amorphous InGaZnO4 of low density (5.53 g/cm³), O atom (bonded to 2 In and 1 Zn; 2.98 Å from the defect) at interstitial H (charge -1; as H on metal; nearest metals In at 1.9 Å, In at 2.3 Å, Ga at 3.2 Å, In at 3.2 Å and In at 3.3 Å); DFT-r2SCAN (remark: such values missed their lab check; a learned potential made the glass; usually not the lowest form at this charge); electric quadrupole coupling constant C_Q of the O-17 nucleus: -2.79 MHz; quadrupole asymmetry parameter η: 0.62